First-principles data

Mo (space group Im-3m), [1-10] step on the (110) surface, unreconstructed, one layer high, from the vicinal (3 3 -2) surface with terraces 4.7 Å wide
functional: DFT (PBEsol)
remark: such dipoles came out smaller than the few measured ones
step dipole per period along the edge (positive values lower the work function): 0.364 D